Simulation summary

Task: estimate the DFT-PBEsol result for O6 Sn1 Te2 [P2$_1$/c].
Answer: volume 17.4 Å³ per atom